r2SCAN run on RuPd5 (P-62m), +1.5% uniaxial strain along [11-20] finished: cell length a = 4.744 Å, c-axis length = 4.494 Å, density ρ = 11.88 g/cm3, average nearest-neighbor distance ⟨d_NN⟩ = 2.703 Å, minimum first-shell distance around Pd = 2.672 Å, maximum distance from Pd to its first-shell neighbors = 2.802 Å
r²SCAN+SOC run on CdHg2Zn2Se5 (I-4m2), -1% biaxial strain in the (001) plane finished: energy difference ΔE with respect to the unstrained lattice = 0.892 meV/atom, mean in-plane stress (negative in compression) = -0.546 GPa
HISS run on BaIr2Co (R3m) finished: electronic density of states near the Fermi level (within about 0.2 eV) = 0.244 states/eV per atom, DOS spin polarization near E_F = -14.14 %, maximum site-projected spin moment = 2.045 Bohr magnetons
r2SCAN run on KLiTe (P-6m2) finished: E_form = -1.20 eV atom⁻¹
optB86b-vdW run on SiSTe (R-3m) finished: electronic density of states near the Fermi level (within about 0.2 eV) = 0.374 states/eV per atom
HISS run on CrTiSiC3 (P3m1), in the unit cell of WTiSiC3 finished: net spin moment = 0.33 μ_B/atom
r2SCAN run on Y6InBiO2 (Fm-3m), -0.5% [110] uniaxial strain finished: wavenumber of the lowest-lying optical phonon at the Brillouin zone centre (negative if imaginary) = 63.12 cm^-1
HSE06+D3(BJ) run on TiSe3 (P21/m) (remark: doubtful: the gap is so narrow that the bands may be crossed or inverted) finished: calculated bandgap = 0.08 eV
PET-OMAD-S (machine-learned potential) run on CuAu-ordered InGaP2 (P-4m2), 1 + 1 superlattice finished: volume per atom = 22.7 Å^3/atom
HSEsol run on AgSO3 (P21/m) (remark: doubtful: this method may have relaxed the cell to another structure than the given one) finished: calculated bandgap = 3.27 eV
HSE06+D3(BJ) run on ordered SbSe0.5S1.5 (Cm) finished: volume per atom = 23.9 Å^3/atom
HSE06 run on Al4AuCu (I422) (remark: without LO-TO splitting) finished: maximum zone-center phonon frequency (no LO-TO splitting) = 295 cm^-1
r2SCAN run on Zr3CoAu5Al3 (Imm2) (remark: without LO-TO splitting) finished: maximum zone-center phonon frequency (no LO-TO splitting) = 279 cm^-1
HSE06 run on Nb6CN2 (P-31m) finished: incompressibility = 280 GPa
PBEsol run on LaZnGa2Al4 (P4/mmm) finished: volume per atom = 19.0 Å^3/atom
OFR2 run on Hf4AsGeN2 (P-6m2) finished: electronic density of states near the Fermi level (within about 0.2 eV) = 0.284 states/eV per atom
HSE06 run on MgIn2SnAs4 (I-42m), 0.5 GPa finished: cell length a = 6.083 Å, c-axis length = 12.03 Å, density ρ = 5.016 g/cm3, average nearest-neighbor distance ⟨d_NN⟩ = 2.617 Å, minimum first-shell distance around Sn = 2.611 Å, maximum distance from Sn to its first-shell neighbors = 2.611 Å
PET-MAD-S 1.6+D3(BJ) (machine-learned potential) run on GaBNP (Pmc21), -1.2% [100] uniaxial strain finished: volume per atom = 11.6 Å^3/atom
PBEsol run on Mg2InNbO6 (R3) finished: wavenumber of the lowest-lying optical phonon at the Brillouin zone centre (negative if imaginary) = 161.1 cm^-1
HSE06 run on HfLiZn (P-6m2) finished: electronic density of states near the Fermi level (within about 0.2 eV) = 0.494 states/eV per atom, average v_F = 4.288 10⁵ m/s
WC run on TaMo (Fd-3m) finished: calculated bandgap = 0.00 eV
vdW-DF-cx run on RbCsPdC2 (P3m1) finished: volume per atom = 27.2 Å^3/atom
LDA (VWN) run on Zr5Te (Cmmm), 8 GPa finished: calculated bandgap = 0.00 eV
PBEsol on HSE06 bands + SOC run on BaZrN2 (I-42d) finished: μ_n (directional avg., T = 300 K) = 66.82 cm²/(V s), μ_n (⊥ c, T = 300 K) = 68.70 cm²/(V s), electron mobility along the c axis at 300 K = 63.07 cm²/(V s), μ_h (300 K, directional average) = 36.00 cm²/(V s), hole mobility within the (001) plane at 300 K = 42.93 cm²/(V s), hole mobility along the c axis at 300 K = 22.14 cm²/(V s)